{"compound": "HfSSe", "space_group": "P3m1", "system": "isolated sheet, 1 ML", "method": "LDA", "mean electron mass [electron masses]": 0.35}
{"compound": "ordered WS1.5Te0.5", "space_group": "Pmc21", "system": "isolated sheet, 2-layer stack", "method": "PBE+D3(BJ)", "remark": "doubtful", "mean electron mass [electron masses]": 0.52}
{"compound": "alpha-CsCl", "space_group": "Pm-3m", "method": "PBEsol", "mean electron mass [electron masses]": 0.45}
{"compound": "Sb2Se3", "space_group": "Pnma", "system": "isolated sheet, 1 ML", "method": "PBE+D3", "remark": "doubtful", "mean electron mass [electron masses]": 0.14}